Simulation summary

Mg2Cd3S4Te (R3m, No. 160), (11-20) surface, d_slab = 4.2 Å; DFT (PBEsol); specific surface energy 0.34 J/m^2